## Mg2CdZnTe4 (magnesium cadmium zinc telluride) (R3m, rhombohedral), (11-20) facet, 4.5 Å film
DFT-PBEsol results
surface formation energy: 0.3 J m⁻²